Calculations on Y2NiN2 (space group I4/mmm) with DFT-HSE06 (remark: doubtful: it includes the strain energy of another functional's geometry) yield a formation enthalpy of -1.43 eV/atom. With r2SCAN+D3(BJ)-ATM, we obtain for Sr5CaGeO8 (space group #71) (remark: doubtful: it includes the strain energy of another functional's geometry) a formation enthalpy of -2.80 eV/atom. Experimentally, Sc2O2S (hexagonal, P63/mmc) has a formation enthalpy of -1828 kJ/mol (298 K). With DFT-PBEsol, we obtain for Sc2O2S (space group #164) a formation enthalpy of -3.14 eV/atom. Calculations on AlGa3N4 (space group #38) with MACE-MPA-0 (machine-learned potential) yield a formation enthalpy of -0.72 eV/atom.